formula	space group	method	result
ZnMnSn2O6	#146	r2SCAN+U	MFP above which phonons contribute half of κL at room temperature from the Boltzmann transport equation with r²SCAN+U 45.2 nm; four-phonon scattering fraction for heat-carrying modes at room temperature from the Boltzmann transport equation with r2SCAN+U 11.1 %
MoP2O7	#5	r2SCAN+U	MFP above which phonons contribute half of κL at room temperature from the Boltzmann transport equation with r²SCAN+U 44.9 nm; four-phonon scattering fraction for heat-carrying modes at room temperature from the Boltzmann transport equation with r2SCAN+U 10.0 %; gain in phonon thermal conductivity at room temperature with a single isotope per element (r2SCAN with a Hubbard U) 0.7 %
LaCrPO6	#9	r2SCAN+U	MFP above which phonons contribute half of κL at room temperature from the Boltzmann transport equation with r²SCAN+U 14.4 nm; four-phonon scattering fraction for heat-carrying modes at room temperature from the Boltzmann transport equation with r2SCAN+U 5.5 %
Mg3Cr2O7	#36	r2SCAN+U	MFP above which phonons contribute half of κL at room temperature from the Boltzmann transport equation with r²SCAN+U 31.1 nm; four-phonon scattering fraction for heat-carrying modes at room temperature from the Boltzmann transport equation with r2SCAN+U 10.7 %
Ni4V2O9	#165	r2SCAN+U	MFP above which phonons contribute half of κL at room temperature from the Boltzmann transport equation with r²SCAN+U 40.1 nm; four-phonon scattering fraction for heat-carrying modes at room temperature from the Boltzmann transport equation with r2SCAN+U 9.5 %
CuV2O6	#2	r2SCAN+U	MFP above which phonons contribute half of κL at room temperature from the Boltzmann transport equation with r²SCAN+U 6.0 nm; four-phonon scattering fraction for heat-carrying modes at room temperature from the Boltzmann transport equation with r2SCAN+U 15.8 %
triclinic KGdMo2O8	-	r2SCAN+U	MFP above which phonons contribute half of κL at room temperature from the Boltzmann transport equation with r²SCAN+U 7.5 nm; four-phonon scattering fraction for heat-carrying modes at room temperature from the Boltzmann transport equation with r2SCAN+U 16.5 %; gain in phonon thermal conductivity at room temperature with a single isotope per element (r2SCAN with a Hubbard U) 0.5 %
fingerite (Cu11V6O26)	-	r2SCAN+U	MFP above which phonons contribute half of κL at room temperature from the Boltzmann transport equation with r²SCAN+U 21.5 nm; four-phonon scattering fraction for heat-carrying modes at room temperature from the Boltzmann transport equation with r2SCAN+U 16.0 %
ordered LiNiGa0.5Al0.5O3	#5	r2SCAN+U	MFP above which phonons contribute half of κL at room temperature from the Boltzmann transport equation with r²SCAN+U 49.8 nm; Γ_4ph/Γ_total of heat-carrying phonons (r²SCAN+U, T = 300 K) 6.68 %
CuGaF6	R-3	r2SCAN+U	MFP above which phonons contribute half of κL at room temperature from the Boltzmann transport equation with r²SCAN+U 32.1 nm; four-phonon scattering fraction for heat-carrying modes at room temperature from the Boltzmann transport equation with r2SCAN+U 6.0 %
NiC2O4	#14	r2SCAN+U	MFP above which phonons contribute half of κL at room temperature from the Boltzmann transport equation with r²SCAN+U 22.1 nm; four-phonon scattering fraction for heat-carrying modes at room temperature from the Boltzmann transport equation with r2SCAN+U 11.2 %; gain in phonon thermal conductivity at room temperature with a single isotope per element (r2SCAN with a Hubbard U) 0.9 %
LaCr3(BO3)4	R32	r2SCAN+U	MFP above which phonons contribute half of κL at room temperature from the Boltzmann transport equation with r²SCAN+U 21.4 nm; four-phonon scattering fraction for heat-carrying modes at room temperature from the Boltzmann transport equation with r2SCAN+U 13.7 %; gain in phonon thermal conductivity at room temperature with a single isotope per element (r2SCAN with a Hubbard U) 0.6 %